Computed values

formula & system & functional & remark & activation barrier from the adsorbed reactant [eV] \\
\hline
elementary step Ru(acac)(CO)* → Ru(CO)* + acac* over Ru(10$\bar{1}$1) & acac: acetylacetonate & r²SCAN+rVV10//rev-vdW-DF2 & the same calculation in rev-vdW-DF2 missed its lab check; the barrier may be too low, as DFT didn't follow the whole path & 0.94 \\
H-elimination step cyclo[CH$_2$CH$_2$CH$_2$CH$_2$CH$_2$CH]* → cyclo[CH$_2$CH$_2$CH$_2$CH$_2$CHCH]* + H* on an Mo(111) slab & - & RPBE//rev-vdW-DF2 & - & 0.54 \\